Simulation summary

| crystal | symmetry | case | method | electronic density of states near the Fermi level (within about 0.2 eV) [states/eV per atom] | spin polarisation in the vicinity of the Fermi level [%] | maximum atom-resolved spin moment [μ_B] | ΔE vs. the undeformed cell [meV atom⁻¹] | ⟨σ_∥⟩ (tension positive) [GPa] |
|---|---|---|---|---|---|---|---|---|
| VWS₃Se | P3m1, No. 156 | -0.8% (0001) biaxial strain | PBE+D3(BJ) | 0.255 | -22.67 | 0.632 | 1.781 | -2.044 |